Calculations on the Pd(Sn) defect in SnCa2O4 (space group Pbam) (1 of 4 replaced) with PBEsol yield a calculated widest band gap in the vicinity of the Fermi level of 1.483 eV and a calculated energy gap between occupied and unoccupied states of 1.483 eV. Measurements on undoped SnCa2O4 (Pbam) find a band gap of 5.05 eV. Calculations on the neutral N(i) defect in Cu3Ag4 (space group R-3m) (cell size N_atoms = 28) with r2SCAN yield a density of states within about 0.4 eV of the Fermi energy of 0.290 states/eV per atom.